r2SCAN meta-GGA predicts that intermetallic La3Ni3Zn [Cmcm, orthorhombic] has a Zn 3d PDOS per atom integrated over occupied states of 9.9 and an occupied Zn 3d band center relative to the Fermi level of -7.29 eV.
r2SCAN meta-GGA gives RhPdBi2 [P-3m1] a Rh 4d PDOS per atom integrated over occupied states of 8.5, an occupied Rh 4d band center relative to the Fermi level of -2.34 eV, a Pd 4d PDOS per atom integrated over occupied states of 9.3, an occupied Pd 4d band center relative to the Fermi level of -3.21 eV, a Bi 6s PDOS per atom integrated over occupied states of 1.8 and an occupied Bi 6s band center relative to the Fermi level of -11.27 eV.
r2SCAN+U+rVV10 predicts that CuFeIBr3 [P1, triclinic] has a Cu 3d PDOS per atom integrated over occupied states of 9.8, a mean energy of the filled copper 3d states measured from the valence band edge of -0.91 eV, a Fe 3d PDOS per atom integrated over occupied states of 6.0, a mean energy of the filled iron 3d states measured from the valence band edge of -6.05 eV, an I 5p PDOS per atom integrated over occupied states of 5.4 and a mean energy of the filled iodine 5p states measured from the valence band edge of -2.20 eV.
r2SCAN+rVV10 predicts that SnAs2Te4 [R-3m] has an As 4p PDOS per atom integrated over occupied states of 3.0, a mean energy of the filled arsenic 4p states measured from the valence band edge of -4.34 eV, a Te 5s PDOS per atom integrated over occupied states of 1.9, a mean energy of the filled tellurium 5s states measured from the valence band edge of -11.44 eV, a Te 5p PDOS per atom integrated over occupied states of 4.1 and a mean energy of the filled tellurium 5p states measured from the valence band edge of -3.06 eV.
r2SCAN meta-GGA predicts that intermetallic Sc4CoPt2Zn [R-3m, rhombohedral] has a Sc 3d PDOS per atom integrated over occupied states of 1.9, an occupied Sc 3d band center relative to the Fermi level of -2.36 eV, a Co 3d PDOS per atom integrated over occupied states of 7.8, an occupied Co 3d band center relative to the Fermi level of -2.14 eV, a Pt 5d PDOS per atom integrated over occupied states of 9.0 and an occupied Pt 5d band center relative to the Fermi level of -3.97 eV.
r2SCAN meta-GGA gives intermetallic BaIrGa3 [Pm-3m, cubic] a Ba 5p PDOS per atom integrated over occupied states of 5.9, an occupied Ba 5p band center relative to the Fermi level of -14.36 eV, an Ir 5d PDOS per atom integrated over occupied states of 8.1, an occupied Ir 5d band center relative to the Fermi level of -4.31 eV, a Ga 4s PDOS per atom integrated over occupied states of 1.3 and an occupied Ga 4s band center relative to the Fermi level of -7.20 eV.
r2SCAN meta-GGA gives Zr2CN [P4/mmm, tetragonal] a Zr 4d PDOS per atom integrated over occupied states of 2.6, an occupied Zr 4d band center relative to the Fermi level of -4.03 eV, a C 2p PDOS per atom integrated over occupied states of 3.3, an occupied C 2p band center relative to the Fermi level of -3.46 eV, a N 2p PDOS per atom integrated over occupied states of 4.1 and an occupied N 2p band center relative to the Fermi level of -4.85 eV.
r2SCAN meta-GGA predicts that intermetallic SrHfZrIr2 [I-4m2, tetragonal] has a Hf 5d PDOS per atom integrated over occupied states of 3.0, an occupied Hf 5d band center relative to the Fermi level of -2.48 eV, a Zr 4d PDOS per atom integrated over occupied states of 3.1, an occupied Zr 4d band center relative to the Fermi level of -2.52 eV, an Ir 5d PDOS per atom integrated over occupied states of 8.1 and an occupied Ir 5d band center relative to the Fermi level of -3.03 eV.
r2SCAN+rVV10 gives C18H33N3O5 [P1, triclinic] a N 2p PDOS per atom integrated over occupied states of 3.6 and a mean energy of the filled nitrogen 2p states measured from the valence band edge of -5.45 eV.
r2SCAN meta-GGA predicts that La2Cu2O2SeS [P4mm, tetragonal] has an O 2p PDOS per atom integrated over occupied states of 4.7, a mean energy of the filled oxygen 2p states measured from the valence band edge of -3.54 eV, a Se 4p PDOS per atom integrated over occupied states of 4.8, a mean energy of the filled selenium 4p states measured from the valence band edge of -3.40 eV, a S 3p PDOS per atom integrated over occupied states of 4.9 and a mean energy of the filled sulfur 3p states measured from the valence band edge of -3.98 eV.
r2SCAN+rVV10 predicts that Cs2OSeCl4 [Cmcm, orthorhombic] has a Cl 3p PDOS per atom integrated over occupied states of 5.5 and a mean energy of the filled chlorine 3p states measured from the valence band edge of -1.06 eV.
r2SCAN+U gives Ni2Fe3Cr(PO4)6 [R3, rhombohedral] a P 3p PDOS per atom integrated over occupied states of 1.0, a mean energy of the filled phosphorus 3p states measured from the valence band edge of -5.22 eV, an O 2p PDOS per atom integrated over occupied states of 5.1 and a mean energy of the filled oxygen 2p states measured from the valence band edge of -3.06 eV.
r2SCAN+rVV10 gives KTbIn2Cl6 [R3] a K 3p PDOS per atom integrated over occupied states of 6.0, a mean energy of the filled potassium 3p states measured from the valence band edge of -12.32 eV, a Tb 5d PDOS per atom integrated over occupied states of 1.7, an In 5s PDOS per atom integrated over occupied states of 1.9, a mean energy of the filled indium 5s states measured from the valence band edge of -1.84 eV and an In 5p PDOS per atom integrated over occupied states of 0.7.
r2SCAN meta-GGA predicts that intermetallic Ag12ZnSn3 [P4/mmm, tetragonal] has an Ag 4d PDOS per atom integrated over occupied states of 9.8, an occupied Ag 4d band center relative to the Fermi level of -5.04 eV, a Zn 3d PDOS per atom integrated over occupied states of 10, an occupied Zn 3d band center relative to the Fermi level of -7.71 eV, a Sn 5s PDOS per atom integrated over occupied states of 1.7 and an occupied Sn 5s band center relative to the Fermi level of -7.43 eV.
r2SCAN+rVV10 predicts that C18H26N2O10P2 [P-1, triclinic] has a C 2p PDOS per atom integrated over occupied states of 2.8, a mean energy of the filled carbon 2p states measured from the valence band edge of -4.55 eV, a H 1s PDOS per atom integrated over occupied states of 0.6, a mean energy of the filled hydrogen 1s states measured from the valence band edge of -5.43 eV, a P 3p PDOS per atom integrated over occupied states of 1.3 and a mean energy of the filled phosphorus 3p states measured from the valence band edge of -5.01 eV.
r2SCAN meta-GGA gives LaPO4 [Pnma, orthorhombic] an O 2p PDOS per atom integrated over occupied states of 4.9 and a mean energy of the filled oxygen 2p states measured from the valence band edge of -2.56 eV.
r2SCAN+rVV10 gives bismuth tantalum fluoride (BiTaF8) [P2_1/m, monoclinic] a F 2p PDOS per atom integrated over occupied states of 5.5 and a mean energy of the filled fluorine 2p states measured from the valence band edge of -2.84 eV.
r2SCAN+rVV10 gives manganese gallium chromium telluride (MnGaCr2Te6) [R3, rhombohedral] a Mn 3d PDOS per atom integrated over occupied states of 5.4, an occupied Mn 3d band center relative to the Fermi level of -3.62 eV, a Ga 4s PDOS per atom integrated over occupied states of 1.2, an occupied Ga 4s band center relative to the Fermi level of -6.91 eV, a Ga 4p PDOS per atom integrated over occupied states of 1.9 and a Cr 3d PDOS per atom integrated over occupied states of 4.9.
r2SCAN meta-GGA gives intermetallic Ti2CuGa3 [Fmmm, orthorhombic] a Ga 4p PDOS per atom integrated over occupied states of 2.5 and an occupied Ga 4p band center relative to the Fermi level of -3.76 eV.
r2SCAN meta-GGA predicts that magnesium nickel iridium germanide (Mg2NiIr3Ge4) [P-4m2, tetragonal] has a Ni 3d PDOS per atom integrated over occupied states of 8.9, an occupied Ni 3d band center relative to the Fermi level of -2.29 eV, an Ir 5d PDOS per atom integrated over occupied states of 8.2, an occupied Ir 5d band center relative to the Fermi level of -3.51 eV, a Ge 4s PDOS per atom integrated over occupied states of 1.4 and an occupied Ge 4s band center relative to the Fermi level of -9.92 eV.
r2SCAN+rVV10 predicts that C6H14N4O6Zn [P-1, triclinic] has a Zn 3d PDOS per atom integrated over occupied states of 10, a mean energy of the filled zinc 3d states measured from the valence band edge of -4.03 eV, a C 2p PDOS per atom integrated over occupied states of 2.2, a mean energy of the filled carbon 2p states measured from the valence band edge of -4.78 eV, an O 2p PDOS per atom integrated over occupied states of 4.8 and a mean energy of the filled oxygen 2p states measured from the valence band edge of -2.89 eV.
r2SCAN meta-GGA predicts that LaRhAs2 [Cmcm] has a La 5d PDOS per atom integrated over occupied states of 2.1, a La 4f PDOS per atom integrated over occupied states of 0.2, an occupied La 4f band center relative to the Fermi level of -1.72 eV, a Rh 4d PDOS per atom integrated over occupied states of 8.3, an occupied Rh 4d band center relative to the Fermi level of -2.98 eV and an As 4s PDOS per atom integrated over occupied states of 1.6.
r2SCAN meta-GGA predicts that intermetallic Ba2Pt3AuZn4 [P-4m2, tetragonal] has a Ba 5p PDOS per atom integrated over occupied states of 6.0, an occupied Ba 5p band center relative to the Fermi level of -13.45 eV, a Pt 5d PDOS per atom integrated over occupied states of 9.5, an occupied Pt 5d band center relative to the Fermi level of -2.87 eV, an Au 5d PDOS per atom integrated over occupied states of 9.8 and an occupied Au 5d band center relative to the Fermi level of -4.86 eV.
r2SCAN meta-GGA predicts that cadmium palladium oxide (CdPd3O4) [Pm-3n, cubic] has a Cd 4d PDOS per atom integrated over occupied states of 10, an occupied Cd 4d band center relative to the Fermi level of -8.80 eV, a Pd 4d PDOS per atom integrated over occupied states of 8.6, an occupied Pd 4d band center relative to the Fermi level of -3.06 eV, an O 2p PDOS per atom integrated over occupied states of 5.0 and an occupied O 2p band center relative to the Fermi level of -4.99 eV.
r2SCAN meta-GGA predicts that SmZnPO [R-3m, rhombohedral] has a Sm 5d PDOS per atom integrated over occupied states of 1.5, a mean energy of the filled samarium 5d states measured from the valence band edge of -4.41 eV, a Zn 3d PDOS per atom integrated over occupied states of 10, a mean energy of the filled zinc 3d states measured from the valence band edge of -7.35 eV, a P 3p PDOS per atom integrated over occupied states of 4.6 and a mean energy of the filled phosphorus 3p states measured from the valence band edge of -2.87 eV.
r2SCAN+U predicts that ZnVAs2O7 [P2_1/c, monoclinic] has a Zn 3d PDOS per atom integrated over occupied states of 9.9, a mean energy of the filled zinc 3d states measured from the valence band edge of -5.32 eV, a V 3d PDOS per atom integrated over occupied states of 3.0, a mean energy of the filled vanadium 3d states measured from the valence band edge of -3.18 eV, an As 4s PDOS per atom integrated over occupied states of 1.0 and a mean energy of the filled arsenic 4s states measured from the valence band edge of -8.15 eV.
r2SCAN meta-GGA predicts that zirconium iridium germanide (Zr2IrGe2) [P4/mbm, tetragonal] has a Zr 4d PDOS per atom integrated over occupied states of 3.1, an occupied Zr 4d band center relative to the Fermi level of -2.62 eV, an Ir 5d PDOS per atom integrated over occupied states of 8.0, an occupied Ir 5d band center relative to the Fermi level of -3.37 eV, a Ge 4s PDOS per atom integrated over occupied states of 1.3 and an occupied Ge 4s band center relative to the Fermi level of -10.05 eV.
r2SCAN meta-GGA gives intermetallic Y4MgRu2Ag [R-3m, rhombohedral] an Y 4d PDOS per atom integrated over occupied states of 2.2, an occupied Y 4d band center relative to the Fermi level of -1.83 eV, a Ru 4d PDOS per atom integrated over occupied states of 7.6, an occupied Ru 4d band center relative to the Fermi level of -1.66 eV, an Ag 4d PDOS per atom integrated over occupied states of 9.7 and an occupied Ag 4d band center relative to the Fermi level of -5.52 eV.
r2SCAN+U+rVV10 gives CsNaMnCl4 [P21/m] a Cs 5p PDOS per atom integrated over occupied states of 6.0, a mean energy of the filled cesium 5p states measured from the valence band edge of -6.72 eV, a Mn 3d PDOS per atom integrated over occupied states of 5.2, a mean energy of the filled manganese 3d states measured from the valence band edge of -2.45 eV, a Cl 3p PDOS per atom integrated over occupied states of 5.7 and a mean energy of the filled chlorine 3p states measured from the valence band edge of -1.89 eV.
r2SCAN meta-GGA gives K6(SeO5)(SeO4) [P4_12_12, tetragonal] a K 3p PDOS per atom integrated over occupied states of 6.0, a mean energy of the filled potassium 3p states measured from the valence band edge of -12.81 eV, a Se 4p PDOS per atom integrated over occupied states of 1.4, a mean energy of the filled selenium 4p states measured from the valence band edge of -6.38 eV, an O 2p PDOS per atom integrated over occupied states of 5.0 and a mean energy of the filled oxygen 2p states measured from the valence band edge of -2.97 eV.
r2SCAN meta-GGA gives rubidium mercury zirconium oxide (Rb2HgZr3O8) [R3m, rhombohedral] a Rb 4p PDOS per atom integrated over occupied states of 6.0, a mean energy of the filled rubidium 4p states measured from the valence band edge of -9.20 eV, a Hg 5d PDOS per atom integrated over occupied states of 9.8, a mean energy of the filled mercury 5d states measured from the valence band edge of -5.12 eV, a Zr 4d PDOS per atom integrated over occupied states of 1.8 and a mean energy of the filled zirconium 4d states measured from the valence band edge of -2.76 eV.
r2SCAN meta-GGA predicts that NdTmS3 [P21/m] has a Nd 5d PDOS per atom integrated over occupied states of 1.8, a Tm 5d PDOS per atom integrated over occupied states of 1.8, a S 3p PDOS per atom integrated over occupied states of 4.7 and a mean energy of the filled sulfur 3p states measured from the valence band edge of -2.25 eV.